Computed values

[DFT (PBEsol)] DyHf2Zr in Pmm2, orthorhombic: longest distance from Dy to its first shell of neighbours = 3.257 Å